Simulation summary

- Cd$_2$AsO$_4$F (space group C2/c): r²SCAN C46 2.2 GPa
- RuYP (space group P$\bar{6}$2m): r²SCAN ρλ product along the least favorable axis 140 ×10⁻¹⁶ Ω m²
- ZnMo (space group I4/mmm): r²SCAN ε$_2$^inter(0.5 eV) 49, ε$_2$^inter(0.75 eV) 39, ε$_2$^inter(1 eV) 37, ε$_2$^inter(1.25 eV) 32, ε$_2$^inter(1.5 eV) 30, ε$_2$^inter(2 eV) 24
- Ag$_3$GeF$_7$ (space group Cm): r²SCAN band gap pressure coefficient -32.3 meV/GPa, calculated band gap volume deformation potential 1.30 eV, calculated V(∂E$_g$^dir/∂V) 1.08 eV, bulk modulus B 40.3 GPa
- Ag$_2$PtSr$_6$ (space group P2$_1$/c): r²SCAN d$_{NN}$(Sr–Pt) 2.94 Å, d$_{NN}$(Sr–Ag) 3.27 Å
- CrAlIn$_2$O$_6$ (space group R3): r²SCAN+U C11 375 GPa, C12 164 GPa, C13 116 GPa, C33 255 GPa, C44 102 GPa, C14 6.5 GPa
- C$_{22}$H$_{24}$N$_4$O$_{10}$ (space group P$\bar{1}$): r²SCAN + SOC SOC-induced valence-band spin splitting 0.00 meV, spin-splitting parameter α of the valence band 0.00 eV Å, CB spin splitting 0.00 meV, SOC-induced spin-splitting parameter α (conduction band) 0.00 eV Å
- GaZr (space group Cmcm): r²SCAN Zr 4d orbital occupancy per atom 3.0, occupied Zr 4d band center relative to the Fermi level -1.51 eV, Ga 4s orbital occupancy per atom 1.0, occupied Ga 4s band center relative to the Fermi level -6.58 eV, Ga 4p orbital occupancy per atom 2.4, occupied Ga 4p band center relative to the Fermi level -2.34 eV
- TiNiRhAl (space group F-43m): r²SCAN mean atomic volume 13.4 Å3/atom
- CrWB (space group Pnma): r²SCAN B$_0$ 336 GPa
- CoMgTeO$_6$ (space group P312): r²SCAN+U maximum spin moment within an atomic sphere 0.94 μ_B
- Ba2MgPd4Sn3 (space group P-4m2): r²SCAN CIELAB lightness 80, CIELAB red-green coordinate a* -5, CIE b* 20, CIELAB chroma 20
- Sr$_8$Sb$_5$At (space group I$\bar{4}$): r²SCAN+rVV10 Sb 5s orbital occupancy per atom 1.8, centroid of the occupied Sb 5s PDOS (E$_{VBM}$ = 0) -8.09 eV, Sb 5p orbital occupancy per atom 5.0, centroid of the occupied Sb 5p PDOS (E$_{VBM}$ = 0) -1.21 eV, At 6p orbital occupancy per atom 5.6, centroid of the occupied At 6p PDOS (E$_{VBM}$ = 0) -4.39 eV
- BaFeNiP2 (space group I-4m2): r²SCAN C11 160 GPa, C12 16.8 GPa, C13 54.6 GPa, C33 111 GPa, C44 46.7 GPa, C66 45.6 GPa
- InCuPdTi (space group F$\bar{4}$3m): r²SCAN shear elastic modulus 36.7 GPa, Young's modulus 102 GPa, Poisson's ratio (μ) 0.38, ρ 8.80 g/cc, bulk modulus B 147 GPa, elastic anisotropy (universal index) 6.9
- ZnAu$_2$ (space group Immm): r²SCAN ε$_2$^inter(3 eV) 5.7, ε$_2$^inter(5 eV) 4.3